Simulation summary

crystal; symmetry; case; method; remark; result
AuSnAs; P3m1; Bi substituting for Sn, 1 in 9; r²SCAN+D3(BJ)-ATM; -; substitution energy 0.32 eV
Ga4Al2N3P3; P2; V_Al (q = 0) (site 2 of 2), calculated in a cell of 24 atoms; DFT-LDA; -; calculated gap between filled and empty levels 0.000 eV
(10-11) RaAs2O6 surface; P-31m; film thickness 3.5 Å; r²SCAN+rVV10; -; ionization potential 6.95 eV
In2TeS; -; P substituting for S in a sheet, 1 in 9; HSE; doubtful; ionization potential 6.12 eV
RhAl2; Fm-3m; -; HSE; -; calculated band gap 0.00 eV
Mg25Mn2Se27; Imm2; close pair; HLE16; -; "net spin moment of the cell 10 μB; largest spin moment on one atom 4.579 μB"
Zr3TaWC5; R3m; -; r²SCAN; -; density of states within about 0.4 eV of the Fermi level 0.254 states/eV per atom
chalcopyrite copper aluminum diselenide; I-42d; Pd_Cu, 1 out of 16; r²SCAN; -; calculated gap between filled and empty levels 0.268 eV